Computed values

Crystal & Symmetry & Case & Method & Total magnetic moment per atom [μB per atom] \\
\hline
NbMoO4 & P21/c & - & PBE & 0.49 \\
CoNiSi2 & Pmm2 & - & PBEsol & 0.06 \\
HfTiTa2O8 & I4/mmm & - & r2SCAN & 0.10 \\
FeSe & P63/mmc & - & PBEsol & 0.93 \\
NiSi2 & - & (111) film, about 12 Å thick, with V for the outermost Si & PBE & 0.25 \\
TiVO4 & Pmc21 & - & PW91 & 0.16 \\
IrCo2Ni & - & (100) film, about 10 Å thick ({100} on the underlying tetragonal axes) & r2SCAN & 1.34 \\
L10 CoPt(110) surface & P4/mmm & t_film = 5.6 Å & PBEsol & 1.27 \\